Computed values

An O atom (neighbours Ga at 1.82 Å (which has 4 O), In at 2.10 Å (6 O), In at 2.17 Å (3 O); 2.78 Å from the defect) at an O vacancy with one H 3.0 Å away (charge 0; as H on metal; the missing O was bonded to 2 Ga and 1 Zn; the metals nearest to the vacant site are Zn at 2.1 Å, In at 2.1 Å, In at 2.5 Å, Ga at 3.2 Å and Ga at 3.6 Å) in a-In–Ga–Zn–O with cation ratio In:Ga:Zn = 2:3:1 was studied in HSE06 on r2SCAN geometries (remark: not checked against measurements; a learned potential made the glass; this form is never the stable one in HSE06), where its Fermi contact coupling A_iso of ¹⁷O equals -67.1 MHz, its oxygen-17 principal hyperfine parameter A of smallest magnitude equals -56.9 MHz, its intermediate-magnitude ¹⁷O A-tensor principal component equals -57.2 MHz and its oxygen-17 principal hyperfine parameter A of largest magnitude equals -87.2 MHz. Within r2SCAN+rVV10, the 8-formula-unit perovskite SrZrO3 cell containing 1 In and 1 Nb in place of Zr atoms (lowest-energy configuration in the search, zero-stress geometry, symmetry P-1) (remark: not checked against measurements) is found to have an effective coordination number (ECN) of zirconium of 6, a Δr_max(Zr) from the ideal site of 0.00 Å, a mean bond distance around Nb of 1.997 Å, a smallest nearest-neighbor distance around Nb of 1.961 Å, an effective coordination number (ECN) of niobium of 6 and a Δr_max(Nb) from the ideal site of 0.00 Å. Within PBE0-D3(BJ)/SMD//B3LYP-D4, the aqueous cleavage of the Si-O bond of Si((CH2)3NH2)(OH)2-OSiH3 (a cluster model of a low-k film or a silane's monolayer) by acid hydrolysis with H3O⁺ (3 added explicit waters, c(etchant) = 1 mol/L, along the associative path) (remark: this method missed its lab check; a structure keeps a stray imaginary mode) is found to have a Gibbs free energy change at 25 °C from the separated reactants to transition state 1 (Si-O bond-forming step) of 28.7 kJ/mol. the reaction Ru(acac)2(CO)2* + H* → Ru(acac)(CO)2* + Hacac* on Ru(0001) precovered with 7.5 H per nm² (1.59 nm² cell, Hacac: acetylacetone (enol), acac: acetylacetonate) was studied in r2SCAN+rVV10//rev-vdW-DF2 (remark: the same calculation in rev-vdW-DF2 missed its lab check on clean surfaces' barriers; only an estimate, as no saddle converged; the clean surface's cell may differ in width; the clean surface's value is doubtful), where its transition-state destabilization relative to the clean surface, both energies referenced to the gas (positive = less stable) equals 0.87 eV. Within ωB97M-V//ωB97X-D3(BJ), gaseous Rh(OOH)F5 (remark: spin-contaminated; a ground state's spin is unsure; a species has a lower, rearranged form) is found to have a lowest-energy spin multiplicity of 2. Within r2SCAN+rVV10, the reaction Si-O + HBr → Si-Br + H-O of one molecule with one Si-O bond in amorphous Si40O70 (SiOₓ, x = 1.75) (search over bonds of this kind, lowest result) (remark: barely checked against measurements; the glass is a bond-switching model; probably about 0.2 eV too low, to judge by coupled cluster on molecules) is found to have a ΔE‡ (relative to the separated gas molecule and glass) of 0.30 eV. A Ga atom (neighbours O at 1.83, 1.83, 1.87, 1.97 and 2.32 Å; nearest metal Ga at 2.93 Å) in amorphous In-Ga mixed oxide with a molar In-to-Ga ratio of 1:2 (pristine structure from quench run 6) was studied in HSE06 ΔSCF on r2SCAN geometries (remark: not checked against measurements; a learned potential made the glass), where its gallium 2p core-level binding energy minus its mean value in the film without defects equals 0.12 eV. Within r2SCAN, the recoil ejection of MoS from the surface of S/Mo(110) at a coverage of 7.2 atoms/nm² (MoS kicked as a unit along the outward surface normal, shared ligands included, bound by 10 Mo-Mo, 1 Mo-S and 3 S-Mo bonds, Mo 1.72 Å below the topmost atom, 0.84 nm² supercell, T = 0 K) (remark: this method missed its lab check on differences between elements' cohesive energies) is found to have an energy to remove a neutral MoS fragment to infinity without any relaxation of 10.22 eV. Within HSE06, interstitial-type Na defect near the boundary of non-crystalline HfO2 on non-crystalline InGaZn4O7 (1.0 Å into the amorphous InGaZn4O7 from interface 2, bonded to 6 O + 1 Zn at charge +1, Fermi level at the VBM of amorphous InGaZn4O7, against bcc Na) (remark: one site in one model; includes a wider rearrangement of the stack; the defect moves or rebonds away from this site; a hybrid's energy for a metal is a doubtful reference; not checked against measurements) is found to have a formation energy (q = +1) of -3.32 eV. Within TASK, an O vacancy with added N near the interface of amorphous Al2O3 on ZnO(11-20) (0.5 Å into the ZnO from interface 1) (remark: one site in one model; includes a wider rearrangement of the stack; the same calculation in HSE06 missed its lab check) is found to have a defect transition level (+3/-1) above EV of ZnO of 0.27 eV. Hf on Al's site next to a vacancy of Al in alpha-Al2O3 (R-3c) (charge -3, spin 1/2, about C1 symmetry, nucleus: Hf with 6 O at 1.91 to 2.26 Å, part of the defect and with the most spin) was studied in DD-PBE0 on HSE06 geometries, where its net spin within the atom's Voronoi cell equals 0.676 electrons. Within PBEsol on r2SCAN geometries, Os_Si in hexagonal tantalum disilicide (#180) (element-rich limits at μi = μi(pure element) or where a vacancy formation energy reaches zero, other compounds neglected) (remark: not checked against measurements) is found to have a dissolution energy of Os from bulk Os (Ta-rich) of 1.25 eV and a dissolution energy of Os from bulk Os (Si-rich) of 2.12 eV.